First-principles data

Within RPBE//r2SCAN+rVV10, the reaction Al(CH3)3(g) + H* → Al(CH3)2* + CH4(g) (exchange with a surface group; the two bonds swap partners) at a surface Si atom on hydrogen-covered 4H-SiC(0001) (0.98 nm² cell) (remark: not checked against measurements) is found to have an activation energy from the adsorbed state of 1.82 eV, a relative energy of the transition state (zero = separated reactants) of 2.03 eV, a ΔE‡_rev (adsorbed products) of 1.83 eV and a maximum uphill energy along the full pathway through desorption, from any state to any later one of 2.03 eV.